Calculated properties

## MgTe (space group P42/mnm)
PBEsol results
softest optical mode frequency at q = 0 (negative if unstable): 12.51 cm⁻¹

## Ti4Cr (space group I4/m), (001) biaxial strain, ε = +1.5%
HSE06 results
softest optical mode frequency at q = 0 (negative if unstable): 111.8 cm⁻¹